DFT results

## RbTl2SbF6 (P1, triclinic)
hybrid DFT (HSE06) results
calculated smallest direct band-gap energy E_g,dir: 5.20 eV